DFT results

Nb on a lattice site in diamond cubic Si [No. 227] (lowest-energy structure taken separately for each charge) was studied in hybrid DFT (HSE06), where its hydrostatic strain-induced shift in formation energy for charge state q = -1 at ΔV/V = -1.5%, with EF at the valence band maximum equals 91 meV, its hydrostatic strain-induced shift in formation energy for charge state q = -1 at ΔV/V = +1.5%, with EF at the valence band maximum equals -91 meV, its ΔEf at -2% biaxial strain in the (001) plane, lowest-energy defect orientation, q = -1, EF = E_VBM equals 28 meV, its ΔEf at +2% biaxial strain in the (001) plane, lowest-energy defect orientation, q = -1, EF = E_VBM equals -341 meV, its formation energy at -1% strain under [110] uniaxial stress relative to the unstrained crystal, charge state -1, energetically most favourable orientation, Fermi level at the valence band maximum equals -42 meV and its formation energy at +1% strain under [110] uniaxial stress relative to the unstrained crystal, charge state -1, energetically most favourable orientation, Fermi level at the valence band maximum equals -79 meV.

Within hybrid DFT (HSE06), Si on N's site next to a vacancy of N in beta-Si3N4 [P63/m] (in its lowest form at each charge) (remark: not checked against measurements) is found to have a hydrostatic strain-induced shift in formation energy for charge state q = -2 at ΔV/V = -1.5%, with EF at the valence band maximum of 240 meV, a hydrostatic strain-induced shift in formation energy for charge state q = -2 at ΔV/V = +1.5%, with EF at the valence band maximum of -261 meV, a formation energy at -2% (001) biaxial strain relative to the unstrained crystal, charge state -2, Fermi level at the valence band maximum of 99 meV, a formation energy at +2% (001) biaxial strain relative to the unstrained crystal, charge state -2, Fermi level at the valence band maximum of -320 meV, a formation energy at -1% strain under [100] uniaxial stress relative to the unstrained crystal, charge state -2, energetically most favourable orientation, Fermi level at the valence band maximum of -145 meV and a formation energy at +1% strain under [100] uniaxial stress relative to the unstrained crystal, charge state -2, energetically most favourable orientation, Fermi level at the valence band maximum of -150 meV.

The N–B complex (Nᵢ–B_{Ga}) in wurtzite GaN (lowest-energy structure taken separately for each charge) was studied in hybrid DFT (HSE06) (remark: not checked against measurements), where its hydrostatic strain-induced shift in formation energy for charge state q = -1 at ΔV/V = -1.5%, with EF at the valence band maximum equals -22 meV, its hydrostatic strain-induced shift in formation energy for charge state q = -1 at ΔV/V = +1.5%, with EF at the valence band maximum equals 18 meV, its formation energy at -2% (001) biaxial strain relative to the unstrained crystal, charge state -1, Fermi level at the valence band maximum equals 36 meV, its formation energy at +2% (001) biaxial strain relative to the unstrained crystal, charge state -1, Fermi level at the valence band maximum equals -250 meV, its formation energy at -1% strain under [100] uniaxial stress relative to the unstrained crystal, charge state -1, energetically most favourable orientation, Fermi level at the valence band maximum equals -148 meV and its formation energy at +1% strain under [100] uniaxial stress relative to the unstrained crystal, charge state -1, energetically most favourable orientation, Fermi level at the valence band maximum equals -114 meV.

Cd incorporated on the Al sublattice in alpha-Al₂O₃ (lowest-energy structure taken separately for each charge) was studied in hybrid DFT (HSE06) (remark: not checked against measurements), where its hydrostatic strain-induced shift in formation energy for charge state q = -1 at ΔV/V = -1.5%, with EF at the valence band maximum equals 301 meV, its hydrostatic strain-induced shift in formation energy for charge state q = -1 at ΔV/V = +1.5%, with EF at the valence band maximum equals -294 meV, its formation energy at -2% (001) biaxial strain relative to the unstrained crystal, charge state -1, Fermi level at the valence band maximum equals 689 meV, its formation energy at +2% (001) biaxial strain relative to the unstrained crystal, charge state -1, Fermi level at the valence band maximum equals -874 meV, its formation energy at -1% strain under [100] uniaxial stress relative to the unstrained crystal, charge state -1, energetically most favourable orientation, Fermi level at the valence band maximum equals 116 meV and its formation energy at +1% strain under [100] uniaxial stress relative to the unstrained crystal, charge state -1, energetically most favourable orientation, Fermi level at the valence band maximum equals -158 meV.

Within hybrid DFT (HSE06), the vacancy–Mg complex (V_{O}–Mg_{Hf}) in polar orthorhombic HfO₂ [No. 29] (lowest-energy structure taken separately for each charge) (remark: not checked against measurements) is found to have a hydrostatic strain-induced shift in formation energy for charge state q = 0 at ΔV/V = -1.5% of -1 meV, a hydrostatic strain-induced shift in formation energy for charge state q = 0 at ΔV/V = +1.5% of -16 meV, an E_form(ε_biax = -2%) − E_form(ε_biax = 0), (001) plane, q = 0 of -191 meV, an E_form(ε_biax = +2%) − E_form(ε_biax = 0), (001) plane, q = 0 of 33 meV, a ΔE^f (q = 0, σ ∥ [100], ε = -1%) of -38 meV and a ΔE^f (q = 0, σ ∥ [100], ε = +1%) of 24 meV.

Within hybrid DFT (HSE06), Cu on Sn's site in rutile SnO2 [P42/mnm] (in its lowest form at each charge) (remark: the supercell may bias an open shell's anisotropy; not checked against measurements) is found to have a hydrostatic strain-induced shift in formation energy for charge state q = -1 at ΔV/V = -1.5%, with EF at the valence band maximum of -90 meV, a hydrostatic strain-induced shift in formation energy for charge state q = -1 at ΔV/V = +1.5%, with EF at the valence band maximum of 80 meV, a formation energy at -2% (001) biaxial strain relative to the unstrained crystal, charge state -1, Fermi level at the valence band maximum of -118 meV, a formation energy at +2% (001) biaxial strain relative to the unstrained crystal, charge state -1, Fermi level at the valence band maximum of 78 meV, a change in defect formation energy at -1% strain under uniaxial stress along [100], charge state -1, Fermi level at the VBM of -8 meV and a change in defect formation energy at +1% strain under uniaxial stress along [100], charge state -1, Fermi level at the VBM of 12 meV.

Al on Si's site in α-quartz SiO2 [P3221] (in its lowest form at each charge) was studied in hybrid DFT (HSE06) (remark: not checked against measurements), where its hydrostatic strain-induced shift in formation energy for charge state q = -1 at ΔV/V = -1.5%, with EF at the valence band maximum equals 32 meV, its hydrostatic strain-induced shift in formation energy for charge state q = -1 at ΔV/V = +1.5%, with EF at the valence band maximum equals -34 meV, its formation energy at -2% (001) biaxial strain relative to the unstrained crystal, charge state -1, Fermi level at the valence band maximum equals 89 meV, its formation energy at +2% (001) biaxial strain relative to the unstrained crystal, charge state -1, Fermi level at the valence band maximum equals -105 meV, its formation energy at -1% strain under [100] uniaxial stress relative to the unstrained crystal, charge state -1, energetically most favourable orientation, Fermi level at the valence band maximum equals 5 meV and its formation energy at +1% strain under [100] uniaxial stress relative to the unstrained crystal, charge state -1, energetically most favourable orientation, Fermi level at the valence band maximum equals -44 meV.

Within hybrid DFT (HSE06), Bi on Zn's site in wurtzite ZnO [P63mc] (in its lowest form at each charge) (remark: not checked against measurements) is found to have a hydrostatic strain-induced shift in formation energy for charge state q = +3 at ΔV/V = -1.5%, with EF at the valence band maximum of 310 meV, a hydrostatic strain-induced shift in formation energy for charge state q = +3 at ΔV/V = +1.5%, with EF at the valence band maximum of -308 meV, a formation energy at +2% (001) biaxial strain relative to the unstrained crystal, charge state +3, Fermi level at the valence band maximum of -644 meV, a change in defect formation energy at -1% strain under uniaxial stress along [100], charge state +3, Fermi level at the VBM of 137 meV and a change in defect formation energy at +1% strain under uniaxial stress along [100], charge state +3, Fermi level at the VBM of -42 meV.

Within DFT-PBEsol, Ge incorporated on the Cu sublattice in θ-CuAl₂ (remark: not checked against measurements) is found to have a formation energy relative to the unstrained crystal at -1.5% hydrostatic volume strain of 84 meV, a formation energy relative to the unstrained crystal at +1.5% hydrostatic volume strain of -82 meV, a formation energy relative to the unstrained crystal at -2% biaxial strain in the (001) plane of 120 meV, a formation energy relative to the unstrained crystal at +2% biaxial strain in the (001) plane of -49 meV, a ΔEf at -1% strain under uniaxial stress along [100] of 15 meV and a ΔEf at +1% strain under uniaxial stress along [100] of -4 meV.

The vacancy–Ge complex (V_{N}–Ge_{Al}) in 2H-AlN (lowest-energy structure taken separately for each charge) was studied in hybrid DFT (HSE06) (remark: not checked against measurements), where its hydrostatic strain-induced shift in formation energy for charge state q = 0 at ΔV/V = -1.5% equals 26 meV, its hydrostatic strain-induced shift in formation energy for charge state q = 0 at ΔV/V = +1.5% equals -37 meV, its E_form(ε_biax = -2%) − E_form(ε_biax = 0), (001) plane, q = 0 equals -431 meV, its E_form(ε_biax = +2%) − E_form(ε_biax = 0), (001) plane, q = 0 equals 301 meV, its formation enthalpy change of the defect in charge state 0 with uniaxial loading along [100] to -1% strain, preferred orientation equals -70 meV and its formation enthalpy change of the defect in charge state 0 with uniaxial loading along [100] to +1% strain, preferred orientation equals 61 meV.

Hf on In's site next to a vacancy of Zn in InGaZnO4 [P2/m] (with its cations ordered, in its lowest form at each charge) was studied in hybrid DFT (HSE06) (remark: not checked against measurements), where its hydrostatic strain-induced shift in formation energy for charge state q = -1 at ΔV/V = -1.5%, with EF at the valence band maximum equals -47 meV, its hydrostatic strain-induced shift in formation energy for charge state q = -1 at ΔV/V = +1.5%, with EF at the valence band maximum equals 24 meV, its formation energy at -2% (001) biaxial strain relative to the unstrained crystal, charge state -1, Fermi level at the valence band maximum equals 150 meV, its formation energy at +2% (001) biaxial strain relative to the unstrained crystal, charge state -1, Fermi level at the valence band maximum equals -212 meV, its change in defect formation energy at -1% strain under uniaxial stress along [100], charge state -1, Fermi level at the VBM equals 46 meV and its change in defect formation energy at +1% strain under uniaxial stress along [100], charge state -1, Fermi level at the VBM equals -50 meV.

Within hybrid DFT (HSE06), a Hf monovacancy in monoclinic ordered Hf₀.₅Zr₀.₅O₂ [No. 7] (chemically ordered alloy, most stable configuration at every charge state) (remark: not checked against measurements) is found to have a hydrostatic strain-induced shift in formation energy for charge state q = -2 at ΔV/V = -1.5%, with EF at the valence band maximum of 103 meV, a hydrostatic strain-induced shift in formation energy for charge state q = -2 at ΔV/V = +1.5%, with EF at the valence band maximum of -115 meV, a formation energy at -2% (001) biaxial strain relative to the unstrained crystal, charge state -2, Fermi level at the valence band maximum of -143 meV, a formation energy at +2% (001) biaxial strain relative to the unstrained crystal, charge state -2, Fermi level at the valence band maximum of -28 meV, a change in defect formation energy at -1% strain under uniaxial stress along [100], charge state -2, Fermi level at the VBM of -93 meV and a change in defect formation energy at +1% strain under uniaxial stress along [100], charge state -2, Fermi level at the VBM of 77 meV.

The O–O complex (Oᵢ–Oᵢ) in A-La₂O₃ (lowest-energy structure taken separately for each charge) was studied in hybrid DFT (HSE06) (remark: not checked against measurements), where its hydrostatic strain-induced shift in formation energy for charge state q = -4 at ΔV/V = -1.5%, with EF at the valence band maximum equals 352 meV, its hydrostatic strain-induced shift in formation energy for charge state q = -4 at ΔV/V = +1.5%, with EF at the valence band maximum equals -362 meV, its formation energy at -2% (001) biaxial strain relative to the unstrained crystal, charge state -4, Fermi level at the valence band maximum equals 421 meV, its formation energy at +2% (001) biaxial strain relative to the unstrained crystal, charge state -4, Fermi level at the valence band maximum equals -874 meV, its formation energy at -1% strain under [100] uniaxial stress relative to the unstrained crystal, charge state -4, energetically most favourable orientation, Fermi level at the valence band maximum equals -168 meV and its formation energy at +1% strain under [100] uniaxial stress relative to the unstrained crystal, charge state -4, energetically most favourable orientation, Fermi level at the valence band maximum equals -154 meV.

Within hybrid DFT (HSE06), the H–Al complex (Hᵢ–Al_{Mg}) in rock-salt MgO (lowest-energy structure taken separately for each charge) (remark: the pair may not be bound; not checked against measurements) is found to have a hydrostatic strain-induced shift in formation energy for charge state q = +2 at ΔV/V = -1.5%, with EF at the valence band maximum of 42 meV, a hydrostatic strain-induced shift in formation energy for charge state q = +2 at ΔV/V = +1.5%, with EF at the valence band maximum of -42 meV, a ΔEf at -2% biaxial strain in the (001) plane, lowest-energy defect orientation, q = +2, EF = E_VBM of 152 meV, a ΔEf at +2% biaxial strain in the (001) plane, lowest-energy defect orientation, q = +2, EF = E_VBM of -53 meV, a formation energy at -1% strain under [110] uniaxial stress relative to the unstrained crystal, charge state +2, energetically most favourable orientation, Fermi level at the valence band maximum of 61 meV and a formation energy at +1% strain under [110] uniaxial stress relative to the unstrained crystal, charge state +2, energetically most favourable orientation, Fermi level at the valence band maximum of 46 meV.

Mg on Ga's site in beta-Ga2O3 [C2/m] (in its lowest form at each charge) was studied in hybrid DFT (HSE06) (remark: the supercell may bias an open shell's anisotropy; not checked against measurements), where its hydrostatic strain-induced shift in formation energy for charge state q = +1 at ΔV/V = -1.5%, with EF at the valence band maximum equals 95 meV, its hydrostatic strain-induced shift in formation energy for charge state q = +1 at ΔV/V = +1.5%, with EF at the valence band maximum equals -98 meV, its formation energy at -2% (001) biaxial strain relative to the unstrained crystal, charge state +1, Fermi level at the valence band maximum equals 267 meV, its formation energy at +2% (001) biaxial strain relative to the unstrained crystal, charge state +1, Fermi level at the valence band maximum equals -221 meV, its change in defect formation energy at -1% strain under uniaxial stress along [100], charge state +1, Fermi level at the VBM equals 57 meV and its change in defect formation energy at +1% strain under uniaxial stress along [100], charge state +1, Fermi level at the VBM equals -57 meV.

Within hybrid DFT (HSE06), N on C's site next to O on C's site in 4H-SiC [P63mc] (in its lowest form at each charge) (remark: not checked against measurements) is found to have a hydrostatic strain-induced shift in formation energy for charge state q = -1 at ΔV/V = -1.5%, with EF at the valence band maximum of 100 meV, a hydrostatic strain-induced shift in formation energy for charge state q = -1 at ΔV/V = +1.5%, with EF at the valence band maximum of -105 meV, a formation energy at -2% (001) biaxial strain relative to the unstrained crystal, charge state -1, Fermi level at the valence band maximum of 301 meV, a formation energy at +2% (001) biaxial strain relative to the unstrained crystal, charge state -1, Fermi level at the valence band maximum of -757 meV, a formation energy at -1% strain under [100] uniaxial stress relative to the unstrained crystal, charge state -1, energetically most favourable orientation, Fermi level at the valence band maximum of -26 meV and a formation energy at +1% strain under [100] uniaxial stress relative to the unstrained crystal, charge state -1, energetically most favourable orientation, Fermi level at the valence band maximum of -209 meV.

H at an interstitial site in cubic C [No. 227] (lowest-energy structure taken separately for each charge) was studied in hybrid DFT (HSE06), where its hydrostatic strain-induced shift in formation energy for charge state q = 0 at ΔV/V = -1.5% equals 217 meV, its hydrostatic strain-induced shift in formation energy for charge state q = 0 at ΔV/V = +1.5% equals -213 meV, its change in defect formation energy at -2% biaxial strain in the (001) plane, most favorable orientation, charge state 0 equals 504 meV, its change in defect formation energy at +2% biaxial strain in the (001) plane, most favorable orientation, charge state 0 equals -504 meV, its formation enthalpy change of the defect in charge state 0 with uniaxial loading along [110] to -1% strain, preferred orientation equals 17 meV and its formation enthalpy change of the defect in charge state 0 with uniaxial loading along [110] to +1% strain, preferred orientation equals -234 meV.